| crystal | symmetry | system | functional | density of states within about 0.4 eV of the Fermi level [states/eV per atom] | spin polarisation near the Fermi level [%] | net spin moment of the cell [μB] | largest spin moment on one atom [μB] |
|---|---|---|---|---|---|---|---|
| BaVNiAs2 | I-4m2 | Co substituting for Ni, 1 in 5 | GGA-PBEsol | 0.653 | 35.38 | 4.461 | 0.987 |